First-principles data

(11-20)-oriented rhombohedral Ga2AsBi surface (R3m, #160), 6.4 Å thick film
functional: vdW-DF-cx
workfunction: 4.40 eV

Ta3CrSe8, sheet
functional: DFT (LDA)
workfunction: 5.01 eV

Al2Cu, (100) film, about 13 Å thick, with Ir for the outermost Cu
functional: DFT-r2SCAN
remark: doubtful
workfunction: 4.42 eV

mitrofanovite Pt3Te4 (R-3m), (10-11) surface, 3.5 Å film
functional: DFT-PBE
workfunction: 5.00 eV

FeCoNi (I4mm), (100) surface, 4.9 Å film
functional: revPBE
workfunction: 3.85 eV

(110)-oriented tetragonal Fe2Co3Al surface (P4/mmm, #123), 8.1 Å thick film
functional: DFT-PBE
workfunction: 4.75 eV

(100)-oriented monoclinic Hf5NbN6 surface (C2/m, #12), 9.5 Å thick film
functional: DFT-PBE
workfunction: 3.08 eV

(111)-oriented gamma-nickel surface, 10.0 Å thick film
functional: DFT-PBE
workfunction: 5.11 eV
experimental value: work function 5.22 eV (fcc, single crystal, (111) face, thermionic emission)